Computed values

At the DFT-r2SCAN level, a (11-20) slab of hafnium niobium oxide (HfNb3O6) (space group R-3, No. 148) (outermost layer O, subsurface O (out of NbO2), NbO (out of NbO2) and NbO) shows a mean tensile surface stress (τ11 + τ22)/2 of -0.5 N/m.
At the DFT-r2SCAN level, a (010) slab of strontium yttrium gallium sulfide (Sr2YGaS5) (space group Cmc21, No. 36) (outermost layer S, subsurface S, from the bulk band edges) shows an electron affinity (EA) of 4.6 eV.